{"compound": "MgZn₃O₄", "space_group": "R3̄m, No. 166", "method": "rigid-ion Morse (force field)", "average volume per atom [Å³/atom]": 9.2}